First-principles data

[r2SCAN with half a core hole] a-InZnO (In:Zn = 1:3), O atom (neighbours Zn at 1.98 Å (which has 4 O), Zn at 2.04 Å (4 O), Zn at 2.15 Å (5 O), In at 2.29 Å (5 O), Zn at 2.29 Å (5 O)), pristine, quenched model 2, 1 eV broadening, energies calibrated against the measured ZnO peak (remark: such values missed their lab check; a learned potential made the glass): oxygen K-edge XAS onset (0.25 Mb cross-section threshold) = 531.43 eV, O K-edge absorption centroid position in the 528–548 eV window = 538.47 eV, O K-edge XANES peak energy (peak 1 of 2) = 537.2 eV, position of the 2nd of 2 oxygen K-edge absorption peaks = 546.6 eV
[LAK with a full core hole on r2SCAN geometries] low-density a-InGaZnO4 (ρ = 4.75 g/cm³), O atom (neighbours Ga at 1.82 Å (which has 4 O), In at 2.13 Å (5 O), In at 2.22 Å (5 O)), pristine, quenched model 2, 1 eV broadening, energies calibrated against the measured ZnO peak (remark: such values missed their lab check; a learned potential made the glass): oxygen K-edge XAS onset (0.25 Mb cross-section threshold) = 531.31 eV, O K-edge absorption centroid position in the 528–548 eV window = 538.20 eV, O K-edge XANES peak energy (peak 1 of 3) = 533.0 eV, position of the 2nd of 3 oxygen K-edge absorption peaks = 537.4 eV, hν at O K-edge XAS peak 3 of 3 = 543.1 eV